Calculated properties

| crystal | symmetry | case | method | result |
|---|---|---|---|---|
| Ag2Nb3 (110) surface | I4/mmm | slab thickness = 7.1 Å | HSE06 | calculated band gap 0.00 eV |
| GeS5Se5Sn4 | - | neutral sulfur monovacancy (V_S) (site 2 of 5) in a sheet, 30 atoms/cell | r²SCAN | height between the outermost atoms 3.947 Å; mean outward shift of the defect site's first shell of neighbours 0.130 Å; largest shift of a host atom 0.888 Å |
| Mg4Zn3 (10-11) surface | P6_3/m | slab thickness = 7.7 Å | MVS | density of states within about 0.2 eV of the Fermi level 0.272 states/eV per atom |
| MgCd3Hg3S7 | P1 | Sb substituting for Hg (site 1 of 3), 1 in 6 | HSE06 | substitution energy 2.00 eV |